Computed values

According to DFT (PBEsol), YAg$_2$RbCl$_6$ (R$\bar{3}$) has a Voigt–Reuss–Hill shear modulus of 5.20 GPa, a Young's modulus (Voigt–Reuss–Hill average) of 13.97 GPa, an elastic tensor component C$_{11}$ of 26.12 GPa, an elastic tensor component C$_{12}$ of 13.74 GPa and an elastic tensor component C$_{13}$ of 8.93 GPa.

At the PET-MAD-S 1.6 (machine-learned potential) level, AgMgBr$_3$ (R$\bar{3}$) shows a Voigt–Reuss–Hill shear modulus of 6.69 GPa, a Young's modulus (Voigt–Reuss–Hill average) of 17.67 GPa, an elastic tensor component C$_{11}$ of 52.53 GPa, an elastic tensor component C$_{12}$ of 25.33 GPa, an elastic tensor component C$_{13}$ of 5.89 GPa and an elastic tensor component C$_{33}$ of 12.62 GPa.

According to PET-MAD-S 1.6 (machine-learned potential), ordered Sr$_{0.5}$Ca$_{0.5}$AgP (P$\bar{3}$m1) has a Voigt–Reuss–Hill shear modulus of 37.02 GPa, a Young's modulus (Voigt–Reuss–Hill average) of 92.34 GPa, an elastic tensor component C$_{11}$ of 139.1 GPa, an elastic tensor component C$_{12}$ of 51.78 GPa, an elastic tensor component C$_{13}$ of 29.22 GPa and an elastic tensor component C$_{33}$ of 78.69 GPa.

According to PET-MAD-S 1.6 (machine-learned potential), Ga$_3$Zn$_3$Pd$_2$AgSr$_3$ (Cm) has a Voigt–Reuss–Hill shear modulus of 22.76 GPa, a Young's modulus (Voigt–Reuss–Hill average) of 59.82 GPa, a frequency of the highest optical mode at Γ in the computed cell of 217.0 cm⁻¹, a SrPdZnGa–SrAgZnGa mixing energy (R3m endmembers as reference) of 4.714 meV atom⁻¹, a VRH Poisson's ratio of 0.314 and a longitudinal wave velocity of the polycrystalline aggregate of 3.762 km/s.

According to SevenNet-0 (machine-learned potential), Ga$_6$PtNiCo$_4$ (I4/mmm) (remark: doubtful: it relaxed to a cell whose proportions differ from the given one's by over 8%) has a Voigt–Reuss–Hill shear modulus of 38.07 GPa, a Young's modulus (Voigt–Reuss–Hill average) of 105.8 GPa, a frequency of the highest optical mode at Γ in the computed cell of 233.9 cm⁻¹, a Co$_2$NiGa$_3$–Co$_2$PtGa$_3$ mixing energy (P4/mmm endmembers as reference) of 1.922 meV atom⁻¹, a VRH Poisson's ratio of 0.390 and a longitudinal wave velocity of the polycrystalline aggregate of 4.600 km/s.

According to PET-OMAD-S (machine-learned potential), Sn$_2$PbZnP$_3$Sb (P1) has a Voigt–Reuss–Hill shear modulus of 15.07 GPa, a Young's modulus (Voigt–Reuss–Hill average) of 40.41 GPa, a VRH Poisson's ratio of 0.341, a longitudinal wave velocity of the polycrystalline aggregate of 3.326 km/s, a speed of sound (shear waves, polycrystal) of 1.635 km/s and an elastic Debye temperature θ$_D$ of 182.9 K.

At the SevenNet-l3i5 (machine-learned potential) level, ordered Hf$_{0.25}$Zr$_{0.25}$Ti$_{0.5}$N (Pmm2) shows a Voigt–Reuss–Hill shear modulus of 131.8 GPa, a Young's modulus (Voigt–Reuss–Hill average) of 341.2 GPa, a VRH Poisson's ratio of 0.294, a longitudinal wave velocity of the polycrystalline aggregate of 7.446 km/s, a speed of sound (shear waves, polycrystal) of 4.022 km/s and an elastic Debye temperature θ$_D$ of 605.9 K.

At the PET-MAD-S 1.6 (machine-learned potential) level, V3P (Pm-3n) shows a Voigt–Reuss–Hill shear modulus of 107.3 GPa, a Young's modulus (Voigt–Reuss–Hill average) of 268.9 GPa, an elastic tensor component C$_{11}$ of 343.5 GPa, an elastic tensor component C$_{12}$ of 101.2 GPa, an elastic tensor component C$_{44}$ of 98.91 GPa and a VRH Poisson's ratio of 0.254.

According to PET-OMat-S (machine-learned potential), SnCdPb$_2$S$_4$ (R$\bar{3}$m) has a Voigt–Reuss–Hill shear modulus of 20.73 GPa, a Young's modulus (Voigt–Reuss–Hill average) of 55.36 GPa, an elastic tensor component C$_{11}$ of 77.17 GPa, an elastic tensor component C$_{12}$ of 43.02 GPa, an elastic tensor component C$_{13}$ of 45.33 GPa and an elastic tensor component C$_{33}$ of 83.99 GPa.

According to MACE-MPA-0+D3(BJ) (machine-learned potential), YInSe3 (P3m1) has a Voigt–Reuss–Hill shear modulus of 11.71 GPa, a Young's modulus (Voigt–Reuss–Hill average) of 31.28 GPa, an elastic tensor component C$_{11}$ of 62.32 GPa, an elastic tensor component C$_{12}$ of 26.31 GPa, an elastic tensor component C$_{13}$ of 19.11 GPa and an elastic tensor component C$_{33}$ of 40.32 GPa.

At the hybrid DFT (HSE06) level, strontium aluminate (P2$_1$/m) shows a Voigt–Reuss–Hill shear modulus of 87.78 GPa, a Young's modulus (Voigt–Reuss–Hill average) of 221.8 GPa, a frequency of the highest optical mode at Γ in the computed cell of 710.3 cm⁻¹, a VRH Poisson's ratio of 0.263, a longitudinal wave velocity of the polycrystalline aggregate of 7.871 km/s and a speed of sound (shear waves, polycrystal) of 4.461 km/s.

At the MACE-MPA-0 (machine-learned potential) level, ZnCdMgS$_3$ (P3m1) shows a Voigt–Reuss–Hill shear modulus of 19.99 GPa, a Young's modulus (Voigt–Reuss–Hill average) of 53.69 GPa, an elastic tensor component C$_{11}$ of 88.65 GPa, an elastic tensor component C$_{12}$ of 42.06 GPa, an elastic tensor component C$_{13}$ of 37.10 GPa and an elastic tensor component C$_{33}$ of 102.9 GPa.

According to DFT (r2SCAN), Hg$_3$S$_2$Se (Cmc2$_1$) has a Voigt–Reuss–Hill shear modulus of 13.96 GPa, a Young's modulus (Voigt–Reuss–Hill average) of 38.62 GPa, a VRH Poisson's ratio of 0.383, a longitudinal wave velocity of the polycrystalline aggregate of 3.118 km/s, a speed of sound (shear waves, polycrystal) of 1.357 km/s and an elastic Debye temperature θ$_D$ of 151.7 K.

According to DFT (PBEsol), Pb$_3$CdS$_3$Se (Pmmm) has a Voigt–Reuss–Hill shear modulus of 29.47 GPa, a Young's modulus (Voigt–Reuss–Hill average) of 76.24 GPa, a VRH Poisson's ratio of 0.293, a longitudinal wave velocity of the polycrystalline aggregate of 3.645 km/s, a speed of sound (shear waves, polycrystal) of 1.970 km/s and an elastic Debye temperature θ$_D$ of 224.3 K.

At the MACE-MPA-0 (machine-learned potential) level, LiKO (I4/mmm) shows a Voigt–Reuss–Hill shear modulus of 9.31 GPa, a Young's modulus (Voigt–Reuss–Hill average) of 24.80 GPa, an elastic tensor component C$_{11}$ of 35.82 GPa, an elastic tensor component C$_{12}$ of 20.78 GPa, an elastic tensor component C$_{13}$ of 15.39 GPa and an elastic tensor component C$_{33}$ of 46.28 GPa.

At the DFT (PBEsol) level, IrVHf$_2$O$_8$ (Cmm2) shows a Voigt–Reuss–Hill shear modulus of 92.62 GPa, a Young's modulus (Voigt–Reuss–Hill average) of 246.0 GPa, a VRH Poisson's ratio of 0.328, a longitudinal wave velocity of the polycrystalline aggregate of 6.359 km/s, a speed of sound (shear waves, polycrystal) of 3.219 km/s and an elastic Debye temperature θ$_D$ of 479.1 K.